{"formula": "bare monoclinic HfO2(-111)", "case": "reaction CCTBA → CO* + C11H10Co2O5* (dissociative adsorption), 1.31 nm² cell", "xc": "rev-vdW-DF2//r2SCAN+rVV10", "remark": "not checked against measurements; a more strongly bound state lies off this path", "pre-reaction adsorption energy, negative when bound [eV]": -0.87}
{"formula": "aqueous cleavage of the Si-O bond of Si-OH at a corner of the cage Si4O6, whose other corners bear H (a cluster model of SiO2) by OH⁻", "case": "3 further explicit waters, etchant at 1 mol/L, associative path", "xc": "ωB97M-V/SMD//B3LYP-D4", "remark": "this method missed its lab check", "activation free energy at 25 °C (largest rise from the reactants or any earlier minimum) [kJ mol⁻¹]": 64.1, "log10 k (Eyring, per bond, k in s⁻¹, 25 °C, 1 M etchant)": 1.6, "log_10 of the per-bond second-order Eyring rate constant (M⁻¹ s⁻¹) at 25 °C in the dilute limit": 7.8}
{"formula": "Si2N2O", "sg": "Cmc21", "case": "Al on Si's site next to N on O's site, in its lowest form at each charge", "xc": "r²SCAN", "remark": "the pair may not be bound; not checked against measurements", "ΔV_rel (q = -1, E_F = E_V) [Å^3]": 12.1, "charge-state -1 relaxation volume, Fermi level pinned to the conduction band edge [Å^3]": 1.4}
{"formula": "bond-breaking step SiH3CH3* → CH3* + SiH3* on the Mo/Si-terminated (110) slab of tetragonal MoSi2", "xc": "harmonic transition-state theory on optB88-vdW//rev-vdW-DF2", "remark": "the same calculation in rev-vdW-DF2 missed its lab check on barriers", "log10 k_f(200 °C) in s⁻¹": -0.2, "log10 k_f(300 °C) in s⁻¹": 1.9, "log10 k_f(400 °C) in s⁻¹": 3.4, "log10 of the reverse rate coefficient in s⁻¹ per surface site at 300 °C, for unit coverages of the reacting species": 6.9, "log₁₀ of the surface reaction probability per collision from the gas phase at 300 °C": -3.4}
{"formula": "reaction ZrCl4* → ZrCl3* + Cl* on Al-terminated D023-ZrAl3(110)", "xc": "r2SCAN+rVV10//rev-vdW-DF2", "remark": "this method puts whole depositions too far uphill", "ΔE of reaction with adsorbates at infinite separation [eV]": 0.55}
{"formula": "(111) surface of β-PbF2", "case": "reaction Pb* + 2 F* + 2 H2(g) → Pb vacancy + PbH2(g) + 2 HF(g) at a top Pb atom (originally bonded to 7 F), 1.35 nm² cell", "xc": "ωB97M-V//r2SCAN+rVV10", "remark": "r2SCAN+rVV10 missed its lab check on which materials etch; may include a rearrangement of the surface; the vacancy's form may be peculiar to r2SCAN+rVV10", "ΔE_overall per atom removed [eV]": 4.80}
{"formula": "bilayer of ZrSSe (S-Zr-Se from the bottom) in AbC BaC stacking", "case": "sites lettered from the bottom, anions in capitals", "xc": "optB86b-vdW", "remark": "not checked against measurements", "theoretical band gap [eV]": 0.56}
{"formula": "AlOs", "sg": "Pm-3m", "case": "free-standing 0.83 nm diameter [100] nanowire, 12 atoms per repeat, as Al6Os6, 300 K, current along the wire", "xc": "RPBE on rescaled r2SCAN geometries", "remark": "not checked against measurements; functionals differ widely on its moments; its moments gain little, and may vanish with more k-points", "conductance in the ballistic limit [G₀]": 8.73, "specific ballistic conductance G_b/A [×10¹⁵ S/m²]": 1.23, "ballistic G/A as a fraction of the bulk value": 0.994, "conductivity relative to bulk at the same constant relaxation time": 0.580}
{"formula": "amorphous indium gallium zinc oxide with an atomic ratio of In:Ga:Zn = 2:2:1", "case": "O atom (neighbours Ga at 1.86 Å (which has 5 O), Ga at 1.90 Å (5 O), Zn at 2.02 Å (5 O)), defect-free, quenched sample 5, 1 eV broadening, energy scale calibrated to ZnO's measured peak", "xc": "LAK with a full core hole on r2SCAN geometries", "remark": "such values missed their lab check; a learned potential made the glass", "O K-edge XANES onset energy at σ = 0.25 Mb [eV]": 532.26, "normalized first moment of the O K-edge XAS spectrum over 528–548 eV [eV]": 539.04, "energy of the 1st of 4 peaks in the oxygen K-edge X-ray absorption spectrum [eV]": 534.7, "position of the 2nd of 4 oxygen K-edge absorption peaks [eV]": 537.5, "O K-edge photoabsorption peak location (no. 3 of 4) [eV]": 541.7, "O K-edge XAS peak position (4th of 4 peaks) [eV]": 546.0}
{"formula": "H interstitial near the interface of fully strained Al0.25Ga0.75As on GaAs(001)", "case": "7.0 Å into the GaAs from interface 2, bonded to 1 As + 1 Ga at charge +1, bonded to 1 Ga at charge -1", "xc": "HSE06", "remark": "one site in one model; its depth differs with its charge", "M_tot (spin) for charge state -1 [μB]": 0.00, "shortest bond length of the H atom, to Ga, charge state -1 [angstrom]": 1.668, "net atomic charge on the H atom from IAO population analysis, charge state -1 [e]": -0.19}
{"formula": "θ-Al2O3", "sg": "C2/m", "case": "Au hopping between interstitial positions, path: the lowest for long-range travel along one line, charge +1", "xc": "r²SCAN", "remark": "a rival form or path lies close; not checked against measurements", "migration energy E_m at ΔV/V_0 = -1.5% (hydrostatic) [eV]": 0.431, "migration energy E_m at ΔV/V_0 = +1.5% (hydrostatic) [eV]": 0.390, "hopping barrier for (001) biaxial strain of -2% [eV]": 0.430, "hopping barrier for (001) biaxial strain of +2% [eV]": 0.388, "activation energy for migration with uniaxial stress along [100] giving -1% strain [eV]": 0.378, "activation energy for migration with uniaxial stress along [100] giving +1% strain [eV]": 0.446}
{"formula": "otherwise H-passivated 4H-SiC(000-1) surface with bilayer-high steps", "case": "reaction SiH2Cl* + H* → SiH2* + HCl(g) (elimination from an adsorbed fragment; the group's Cl leaves with the other site's H, and its Si atom bonds to that site) at an atom of a step's edge and a top atom bonded to it (Si-SiH2Cl and C-H), 2.62 nm² cell", "xc": "ωB97M-V//r2SCAN+rVV10 with a CCSD(T) cluster correction", "remark": "not checked against measurements", "energy of reaction to the separated products [eV]": 3.06, "pre-desorption reaction energy (to adsorbed products) [eV]": 2.80, "energy cost of desorbing the gaseous product from the surface [eV]": 0.25}